{"formula": "PtSi (platinum monosilicide)", "sg": "P4/nmm, #129", "xc": "r²SCAN+SOC", "DOS near E_F (about ±0.2 eV) [states/eV per atom]": 0.135}